DFT results

With PET-OMat-S (machine-learned potential), we obtain for AuZnAs [P6$_{3}$mc] (remark: without LO-TO splitting) a highest zone-center phonon frequency of 216 cm⁻¹.
Calculations on Cs2NaScCl6 double perovskite [Fm-3m] (-2% biaxial strain in the (001) plane) with r²SCAN (remark: doubtful: the result may have an error that comes from the set-up or the analysis) yield a mean electron effective mass of 2.76 electron masses.
Calculations on Al$_{2}$Se$_{3}$S$_{2}$ [Cm] (uniaxial strain ∥ [010]: -2%) with r²SCAN+D3(BJ) yield a mean electron effective mass of 0.64 electron masses.
Calculations on SrPdP [P6$_{3}$/mmc] with TM yield a volume of 21.6 Å³ per atom.
With Stillinger-Weber (force field), we obtain for Cd$_{5}$Zn$_{2}$Se$_{2}$Te$_{5}$ [R3m] (uniaxial strain ∥ [0001]: +0.8%) a volume of 30.5 Å³ per atom.
With r²SCAN, we obtain for IrAg$_{2}$CuAl$_{4}$ [P3m1] ((0001) plane strained biaxially by +1%) a volume of 15.9 Å³ per atom.
With PBEsol, we obtain for Cs2NpBr6 [Fm-3m] (remark: not the ground state) a Poisson's ratio (Hill average) of 0.272, a longitudinal speed of sound in a polycrystal of 1.887 km/s, a transverse speed of sound in a polycrystal of 1.056 km/s and an elastic Debye temperature of 105.5 K.
With r²SCAN, we obtain for Ba$_{4}$Zr$_{3}$TiO$_{12}$ [P4/mmm] (at a pressure of 8 GPa) a volume of 13.8 Å³ per atom.
Calculations on Nb$_{4}$InGaC$_{2}$ [P$\bar{6}$m2] ((0001) plane strained biaxially by -1.6%) with PBEsol yield a volume of 14.5 Å³ per atom.
Calculations on La$_{3}$Mg$_{4}$Y [P4/mmm] (cell parameters taken from Sr$_{3}$Mg$_{4}$Y) with PBEsol yield a theoretical band gap of 0.00 eV.
Calculations on Al5PAs2Sb2 [I-4m2] with r²SCAN yield a mean electron effective mass of 0.23 electron masses.
With MACE-MPA-0 (machine-learned potential), we obtain for Pd3Si4 [R-3m] a shear modulus (Hill average) of 24.72 GPa, a Young's modulus (Hill average) of 69.98 GPa, a Poisson's ratio (Hill average) of 0.416, a longitudinal speed of sound in a polycrystal of 5.170 km/s, a transverse speed of sound in a polycrystal of 1.965 km/s and an elastic Debye temperature of 263.4 K.
With r²SCAN+rVV10, we obtain for CoTeCl [C2/m] (remark: doubtful) a mean electron effective mass of 0.72 electron masses.
With HSE06, we obtain for ScSbS$_{2}$ [C2/c] (remark: doubtful: it includes the strain energy of another functional's geometry) a formation energy of -1.29 eV per atom.
With r²SCAN+D3(BJ), we obtain for Hf4Ni4BiSb3 [Fmm2] a volume of 20.8 Å³ per atom.
Calculations on Cs$_{2}$KVBr$_{6}$ [Fm$\bar{3}$m] (spin polarization neglected) with WC (remark: doubtful: the average over energy may be far from the value at the Fermi level itself, and can even change the other way) yield a density of states within about 0.4 eV of the Fermi level of 0.822 states/eV per atom.
With LDA, we obtain for Y$_{4}$SeS$_{2}$ [R$\bar{3}$m] a density of states within about 0.2 eV of the Fermi level of 0.547 states/eV per atom, a shear modulus (Hill average) of 41.78 GPa, a Young's modulus (Hill average) of 107.9 GPa, an elastic constant C11 of 150.6 GPa, an elastic constant C12 of 37.73 GPa and an elastic constant C13 of 65.32 GPa.
Calculations on K$_{2}$Na$_{2}$PoSe [P4/nmm] with PBEsol (remark: doubtful) yield a mean electronic relative permittivity of 4.647 and a long-wavelength refractive index (mean over directions) of 2.156.
Calculations on RhGe$_{2}$ [Fm$\bar{3}$m] with r²SCAN yield a formation energy of -0.29 eV per atom.
Calculations on LaY$_{4}$AlO$_{9}$ [Cm] with SCAN (remark: doubtful) yield a mean electron effective mass of 0.86 electron masses.
With r²SCAN, we obtain for Ti$_{6}$In$_{2}$N [P$\bar{3}$m1] a lattice constant a of 5.932 Å, a lattice constant c of 4.792 Å, a density of 6.035 g/cm³ and a mean distance to the nearest neighbour of 2.274 Å.
Calculations on Au$_{2}$GaSn$_{2}$ [Cmc2$_{1}$] with PBEsol yield a formation energy of -0.15 eV per atom.
With PET-OMAD-S+D3(BJ) (machine-learned potential), we obtain for GaB$_{3}$NPAs$_{2}$ [Cm] a formation energy of -0.10 eV per atom.
Calculations on Heusler MnCo$_{2}$Ge ((001) plane strained biaxially by -1.6%) with BLYP yield a volume of 12.2 Å³ per atom.